| Crystal | Case | Method | Remark | Result |
|---|---|---|---|---|
| thermal atomic layer deposition of Al3Ti from TiBr4, followed by AlCl3 and then H2, on the Al-terminated Al3Ti(110) surface | doses: 10 Pa for 2 s then 100 Pa for 10 s then 100 Pa for 10 s, with 5 s purges | a mean-field microkinetic model on r2SCAN+rVV10//rev-vdW-DF2 (worse than guessing on published processes) | this model missed its lab check; saturation is unsure, as dense layers rebuild the surface; no growth of Al3Ti; that may be false, as this functional puts deposition too far uphill; the outcome rests on a by-product's vapour pressure, which is very unsure | net Al deposition per ALD cycle at 200 °C -0.030 atoms/nm²; net Ti deposition per ALD cycle at 200 °C -0.0098 atoms/nm² |
| thermal ALD of RuAl on Al-terminated RuAl(100) using RuF5 followed by AlH3(N(CH3)3) | doses: 10 Pa for 2 s then 100 Pa for 10 s, with 5 s purges | a mean-field microkinetic model on rev-vdW-DF2 (worse than guessing on published processes) | this model missed its lab check; some by-products' volatility is assumed; saturation is unsure, as dense layers rebuild the surface; no growth of RuAl, with solid AlF3 favoured; that may be false, as this functional puts deposition too far uphill; the co-reactant alone keeps depositing its own metal | net Al deposition per ALD cycle at 200 °C 0.00 atoms/nm²; net Ru deposition per ALD cycle at 200 °C 0.00 atoms/nm² |
| thermal ALD of Al3Ta on Al-terminated Al3Ta(110) from Ta(CH3)3Cl2, then AlH3(N(CH3)3) | doses: 10 Pa for 2 s then 100 Pa for 10 s, with 5 s purges | a mean-field microkinetic model on RPBE//rev-vdW-DF2 (worse than guessing on published processes) | this model missed its lab check; growth from the precursor alone may be false; the model has no sink for the precursor's carbon, so any that stays limits growth; some by-products' volatility is assumed; saturation is unsure, as dense layers rebuild the surface; the cycles deposit an excess of the co-reactant's metal; the co-reactant alone keeps depositing its own metal | net Al deposition per ALD cycle at 200 °C 100 atoms/nm²; net Ta deposition per ALD cycle at 200 °C 0.00 atoms/nm²; net Al deposition per ALD cycle at 300 °C 3500 atoms/nm²; net Ta deposition per ALD cycle at 300 °C 0.00 atoms/nm²; net Al deposition per ALD cycle at 400 °C 24000 atoms/nm²; net Ta deposition per ALD cycle at 400 °C 0.00 atoms/nm² |
| thermal ALD of RhAl on Al/Rh-terminated RhAl(110) using RhF6, Al(CH3)2Cl and H2 in sequence | doses: 10 Pa for 2 s then 100 Pa for 10 s then 100 Pa for 10 s, with 5 s purges | a mean-field microkinetic model on optB88-vdW//rev-vdW-DF2 (worse than guessing on published processes) | this model missed its lab check; saturation is unsure, as dense layers rebuild the surface; no growth of RhAl, with solid AlF3 favoured; that may be false, as this functional puts deposition too far uphill; not yet steady; a gap in growth may be false, as a full layer can jam in the model | net Al deposition per ALD cycle at 200 °C -0.041 atoms/nm²; net Rh deposition per ALD cycle at 200 °C 0.034 atoms/nm² |